Simulation summary

elementary reaction Al(C2H5)3* → Al(C2H5)2* + C2H5* on the Al-terminated (001) surface of θ-phase CuAl2 with copper preadsorbed at 21.9 atoms/nm², 1.46 nm² cell
functional: harmonic transition-state theory on optB88-vdW//rev-vdW-DF2
remark: the same calculation in rev-vdW-DF2 missed its lab check on clean surfaces' barriers; the layer has a lower arrangement that the search missed; the surface itself rearranges; counts from the reactant's rearranged layer; the layer is metastable; may be too fast, as any rise to the separated fragments isn't counted
log10 of the reaction probability per gas-surface collision at 300 °C: 0.0

surface reaction SiH4_ads → SiH3_ads + H_ads on Mo(110) with 10.7 × 10¹⁴ cm⁻² of preadsorbed F, 1.12 nm² cell
functional: harmonic transition-state theory on rev-vdW-DF2
remark: this method missed its lab check on clean surfaces' barriers; the layer has a lower arrangement that the search missed; the layer rearranges into a higher form than its reference, and a lower one may exist
log10 γ (reaction probability per gas-phase collision with the surface, no blocking by the layer, 300 °C): 0.0

reaction Rh(acac)3* → Rh(acac)2* + acac* on Rh(111) precovered with 2.5 CH3 per nm², 1.57 nm² cell, acac: acetylacetonate
functional: harmonic transition-state theory on optB88-vdW//rev-vdW-DF2
remark: the same calculation in rev-vdW-DF2 missed its lab check on clean surfaces' barriers; the layer rearranges into a higher form than its reference, and a lower one may exist; the search may have missed a lower arrangement of the layer; any barrier to entering the layer is left out; DFT didn't follow the whole path; the saddle is mainly another motion than the bond's breaking; may be too fast, as any rise to the separated fragments isn't counted
log10 γ (reaction probability per gas-phase collision with the surface, no blocking by the layer, 300 °C): 0.0

the reaction Ru(acac)3* → Ru(acac)2* + acac* on Ru(0001) precovered with 3.8 NH per nm², 1.59 nm² cell, acac: acetylacetonate
functional: harmonic transition-state theory on RPBE//rev-vdW-DF2
remark: the barrier may be too high, as the path starts above the reactants' lowest state; any barrier to entering the layer is left out; DFT didn't follow the whole path; may be too fast, as any rise to the separated fragments isn't counted
log10 γ (reaction probability per gas-phase collision with the surface, no blocking by the layer, 300 °C): -35.1